According to PBEsol, the band of the Si-O stretch of OH bonded to Hf and Si (one mode per cell) at the reacting site after the step O-H* + HfCl4 → O-HfCl3* + HCl on α-quartz SiO2(0001) with 9.7 geminal silanols per nm² (1.4 nm² cell) (remark: not checked against measurements; the product may have lower forms; less sure, as it couples to atoms that were held; rough, from few k-points) has an integrated IR absorption intensity per cell, summed over both in-plane polarisations of 170 km/mol.